Simulation summary

We ran PBE+D3(BJ) on S4SnTi (P3m1, trigonal) (-2.25% uniaxial strain along [11-20]) (remark: doubtful: the gap is so narrow that the bands may be inverted) and found that its reciprocal of the direction-averaged inverse hole effective mass is 0.213 m0.
When GeO4PbSr (P212121, orthorhombic) is calculated with PBE (remark: doubtful), the reciprocal of the direction-averaged inverse hole effective mass is 1.964 m0.
We ran PBE on BaCaO6Sn2 (P4/mmm, tetragonal) (remark: doubtful) and found that its reciprocal of the direction-averaged inverse hole effective mass is 1.950 m0.
When Ba2InNbO6 (Amm2) is calculated with revPBE (remark: doubtful), the reciprocal of the direction-averaged inverse hole effective mass is 0.672 m0.
We ran PBE+D3(BJ) on Al2GaInO6 (R3, rhombohedral) and found that its reciprocal of the direction-averaged inverse hole effective mass is 1.792 m0.
We ran LDA on magnesium monoxide (MgO) (Fm-3m, cubic) (+1.5% uniaxial strain along [111]) and found that its reciprocal of the direction-averaged inverse hole effective mass is 0.854 m0, its strain energy per atom is 2.095 meV/atom and its stress along the uniaxial loading direction (positive for tension) is 5.293 GPa.
When Pb4SSeTe2 (Pmm2, orthorhombic) is calculated with optB86b-vdW, the reciprocal of the direction-averaged inverse hole effective mass is 0.129 m0.
When GeO8Si3 (Pmmm, orthorhombic) (-0.5% uniaxial strain along [001]) is calculated with SCAN, the reciprocal of the direction-averaged inverse hole effective mass is 1.259 m0.
When SnSiO4 (Pc) (+3% biaxial strain in the (001) plane) is calculated with PBEsol, the reciprocal of the direction-averaged inverse hole effective mass is 5.271 m0, the strain energy per atom is 2.043 meV/atom and the average of the two in-plane principal stresses (tension taken as positive) is 0.879 GPa.
When Ge3N8Si3 (P-6, hexagonal) is calculated with PBEsol (remark: doubtful), the reciprocal of the direction-averaged inverse hole effective mass is 4.793 m0.
When InN6Sc5 (Cm, monoclinic) is calculated with mBJ, the reciprocal of the direction-averaged inverse hole effective mass is 0.572 m0.
When GeS3SeSn (P1, triclinic) is calculated with rSCAN (remark: doubtful), the reciprocal of the direction-averaged inverse hole effective mass is 1.013 m0.
When cubic potassium tantalum oxide (-4.5% uniaxial strain along [111], other dimensions held) is calculated with r2SCAN (remark: doubtful), the reciprocal of the direction-averaged inverse hole effective mass is 1.444 m0.
When CaSrTi2O6 (P4/mmm) is calculated with PBEsol (remark: doubtful), the reciprocal of the direction-averaged inverse hole effective mass is 1.121 m0.
We ran PBE on yttrium orthoniobate (YNbO4) (P-4m2, tetragonal) (remark: doubtful) and found that its reciprocal of the direction-averaged inverse hole effective mass is 1.394 m0.
We ran LDA on aluminum trichloride (AlCl3) (C2/m, monoclinic) (+2.4% biaxial strain in the (001) plane) and found that its reciprocal of the direction-averaged inverse hole effective mass is 1.604 m0.
We ran r2SCAN on Ga2Al2SnO8 (C2/m) (+2% biaxial strain in the (100) plane) (remark: doubtful) and found that its reciprocal of the direction-averaged inverse hole effective mass is 3.041 m0.
When elemental sulfur (S) (P3221, trigonal) (at 1.5 GPa) is calculated with LDA (remark: doubtful), the reciprocal of the direction-averaged inverse hole effective mass is 0.443 m0.
When w-BN (P63mc) (-0.75% biaxial strain in the (0001) plane) is calculated with non-SCC DFTB (tight binding), the reciprocal of the direction-averaged inverse hole effective mass is 0.799 m0, the strain energy per atom is 1.724 meV/atom and the average of the two in-plane principal stresses (tension taken as positive) is -5.905 GPa.
We ran LDA on O6Pb2SnTi (P21/c, monoclinic) (-1.5% biaxial strain in the (001) plane) and found that its reciprocal of the direction-averaged inverse hole effective mass is 0.634 m0.
When CdF3Li (Pm-3m, cubic) is calculated with r2SCAN (remark: doubtful), the reciprocal of the direction-averaged inverse hole effective mass is 2.207 m0.
We ran WC on magnesium silicon arsenide (MgSiAs2) (Pna21, orthorhombic) and found that its reciprocal of the direction-averaged inverse hole effective mass is 0.259 m0.
When cubic perovskite yttrium monoaluminate is calculated with BLYP, the reciprocal of the direction-averaged inverse hole effective mass is 0.769 m0.
We ran PBE on Al3As2Sb (P3m1, trigonal) (-1.5% biaxial strain in the (0001) plane) and found that its reciprocal of the direction-averaged inverse hole effective mass is 0.228 m0, its strain energy per atom is 4.992 meV/atom and its average of the two in-plane principal stresses (tension taken as positive) is -2.091 GPa.